DFT results

Calculations on the reaction PH2C(CH3)3(g) → PHC(CH3)3* + H* (dissociative adsorption) at the two atoms of one dimer (bare Ge and bare Ge) on otherwise hydrogen-terminated Ge(001) 2x1 surface (2.56 nm² surface cell) with HSE06-D3(BJ)//r2SCAN+rVV10 with a ωB97M-V cluster correction (remark: not checked against measurements) yield an E_ads of the unreacted molecule (negative = bound) of -1.54 eV and a reaction energy from separated reactants to product of -2.01 eV.
Calculations on the gas-phase dissociation MoO2(OiPr) → MoO2 + OiPr with ωB97M-V//ωB97X-D3(BJ) (remark: not checked against measurements) yield an energy required to break the bond at T = 0 K of 4.51 eV.